Crystal  Symmetry  Case  Theory  Remark  Result
CaSnP2O8  C2/m, no. 12  Sb at the Sn position (Sb(Sn)), 1 in 4  DD-r2SCANH  -  calculated occupied-unoccupied gap 3.126 eV; total spin moment ms of the cell 1 μB; largest atomic spin magnetic moment 0.253 μB
Ga7P6As  Cm, no. 8  Se at the P position (Se(P)) (site 1 of 6), 1 in 12  HSE  -  calculated occupied-unoccupied gap 0.000 eV
rhombohedral potassium metaniobate  R3m, no. 160  -  GGA-PBEsol  -  a-axis length 5.658 Å; unit-cell parameter c 6.949 Å
Sn3Sb2Se6  P-31m  (10-10) surface, 12.1 Å film  GGA-PBEsol  doubtful: the cell's symmetry or starting geometry may have kept it from a lower structure  work function φ 4.55 eV
Ba2Ru7O18  P-1, no. 2  S at the O position (S(O)) (site 8 of 9), 1 in 18  GGA-PBEsol  -  density of states within about 0.4 eV of the Fermi energy 0.654 states/eV per atom; degree of spin polarisation around EF -0.41 %; total spin moment ms of the cell 0.213 μB; largest atomic spin magnetic moment 0.201 μB
InGa2Sn  P4/nmm, no. 129  -  HSE  doubtful  density of states within about 0.4 eV of the Fermi energy 0.460 states/eV per atom
Mg2PdAl  P63/mmc  (0001) surface, 4.3 Å film  HSE  doubtful: it includes the strain energy of another functional's geometry  surface energy 0.86 J/m2
full-Heusler MnCo2Si  -  Ag at the Si position (Ag(Si)), 1 in 8  BEEF-vdW  -  density of states within about 0.4 eV of the Fermi energy 0.436 states/eV per atom; degree of spin polarisation around EF 63.83 %; total spin moment ms of the cell 37.05 μB; largest atomic spin magnetic moment 3.038 μB
(10-10) Cd3SSe2 surface  P6_3mc, no. 186  7.3 Å film  HSEsol  -  electron affinity (EA) 4.14 eV
(010) TiNbRu3Al surface  Amm2, no. 38  6.4 Å film  vdW-DF-cx  doubtful: it includes the strain energy of another functional's geometry  surface energy 2.98 J/m2
BaCoAuP  P4/nmm, no. 129  -  HSE  -  magnetic moment 0.23 Bohr magnetons per atom
Lu2ZrO5  Cmcm  -  GGA-PBEsol  -  E_f -3.56 eV/atom
(100) Mg3SSe2 surface  Immm, no. 71  9.5 Å film  DFT-LDA  -  ionization potential 5.09 eV
Ruddlesden-Popper Ba2ZrO4  -  Na at the Ba position (Na(Ba)), 1 in 10  r2SCANh  doubtful  total spin moment ms of the cell 1 μB
double perovskite Ca2NiWO6  -  Pt at the Ni position (Pt(Ni)), 1 in 4  r²SCAN  -  total spin moment ms of the cell 6 μB; largest atomic spin magnetic moment 1.681 μB
SrCaNF  R3m, no. 160  -  r²SCAN  -  volume 17.1 Å^3/atom